A K-for-Mo substitution in 2H-MoS2 was studied in r²SCAN+rVV10, where its distance from the K atom to its nearest neighbour, S (charge 0) equals 2.59 Å, its displacement of the K atom from the lattice site (charge 0) equals 0.60 Å, its distance from the K atom to its nearest neighbour, S (charge -2) equals 2.66 Å, its displacement of the K atom from the lattice site (charge -2) equals 0.04 Å, its distance from the K atom to its nearest neighbour, S (charge -3) equals 2.66 Å and its displacement of the K atom from the lattice site (charge -3) equals 0.02 Å.